DFT results

LaIrCoO6 [P312], (11-20) surface, 5.0 Å film; DFT-PBEsol (remark: doubtful); surface energy per unit area 1.15 J/m²
WTiSi2 [Pmn21]; MACE-MPA-0 (machine-learned potential) (remark: doubtful: it relaxed to a cell whose proportions differ from the given one's by over 8%); bulk modulus B 173 GPa